First-principles data

## Pt3YAs (I4mm), (100) surface plane, 10.0 Å thick film
MS-B86bl results
calculated band gap Eg: 0.00 eV

## CaTl2Br4 (P-1), neutral Tl vacancy, 35-atom cell, from the pure elements
vdW-DF3-opt2 results
remark: doubtful: it includes the strain energy of another functional's geometry
defect formation enthalpy ΔHf: 2.42 eV

## PtNi3GeSi3 (R3), Al substituting for Ge, 1 in 4
hybrid DFT (HSE06) results
ΔE_sub: -1.73 eV

## rock-salt ZrN (Fm-3m), Se substituting for N, 1 in 27
DFT (r2SCAN) results
average DOS within approximately ±0.4 eV of the Fermi level: 0.330 states/eV per atom

## ordered Cd0.5Zn0.5S (Pmc21), (010) surface plane, 6.9 Å thick film
r2SCAN+D3(BJ) results
ionisation energy: 6.10 eV

## HfZr2CrN4 (I-4m2), neutral Hf vacancy, 32-atom cell
DFT (r2SCAN) results
average outward breathing displacement of the defect's nearest neighbours: 0.104 Å
displacement d_max of the most displaced host atom: 0.152 Å

## CaMgAu2 (R-3m), (10-10) surface, 9.4 Å film
PET-MAD-S 1.6 (machine-learned potential) results
surface energy σ: 0.91 J/m^2

## Cu4AuY5 (P4/mmm)
DFT (PBEsol) results
formation energy: -0.35 eV/atom